Simulation summary

The (100) surface of Ba2HgPSb [P21/m] (7.6 Å film) was studied in r2SCAN+SOC (remark: doubtful: it includes the strain energy of another functional's geometry), where its E_surf equals 0.3 J/m^2.
Within r2SCAN, neutral aluminum on the calcium site (Al_Ca) in CaAuAl [Pnma] (24-atom cell, from the pure elements) is found to have an energy of formation of 1.7 eV.
Within rVV10, HgSbTeI(010) [Cm] (8.5 Å film) is found to have an ionization energy of 5.2 eV.
ZrTi4Mn(110) [C2/m] (7.8 Å film) was studied in HSE06 (remark: doubtful: it includes the strain energy of another functional's geometry), where its E_surf equals 1.9 J/m^2.